Calculated properties

1. NaCl-type indium phosphide(110) surface, 9.7 Å slab: rev-vdW-DF2 (remark: doubtful: it includes the strain energy of another functional's geometry) surface energy γ 0.81 J m-2; vs observed: InP (F-43m): surface energy = 0.86 J/m² ((110) face, fracture surface energy)
2. monoclinic PtPdTe4 (P21/c, no. 14): PET-MAD-S 1.6 (machine-learned potential) bulk modulus B_0 75 GPa
3. 2H-silicon carbide(10-10) surface (P63mc, no. 186), H-capped slab of thickness 10.7 Å: PBEsol conduction band minimum below the vacuum level 2.37 eV
4. rhombohedral CdZn4Se5(11-20) surface (R3m, no. 160), 6.1 Å slab: PBEsol E_vac − E_VBM 5.67 eV